Formula & Space group & Case & Theory & Result \\
\hline
Ag2Ga2Te3S (001) surface & C2, no. 5 & terminated by a half layer of Te, with Ag beneath & r2SCAN+rVV10 & energy of occupied surface states above the valence band maximum 0.39 eV; isotropic surface stress f (tensile positive) 0.2 N/m \\
GdScS3 (121) surface & Pnma, no. 62 & S-terminated, with 2 S beneath & r2SCAN & energy of occupied surface states above the valence band maximum 0.19 eV; isotropic surface stress f (tensile positive) 1.2 N/m \\
Ba3MgSb2O9 & P63/mmc & (10-10) surface, ending in Ba2O2 (out of Ba2Sb2O2) over 2 O, 2 Sb (out of Ba2Sb2O2) and 4 O & r2SCAN & energy of occupied surface states above the valence band maximum 0.45 eV; energy of the lowest unoccupied surface state below the CBM 0.16 eV; isotropic surface stress f (tensile positive) 1.7 N/m \\
Cs6GaSb3 & P21/m & (10-1) surface, ending in Cs over Cs and Ga & r2SCAN+rVV10 & energy of occupied surface states above the valence band maximum 0.15 eV; isotropic surface stress f (tensile positive) -0.1 N/m \\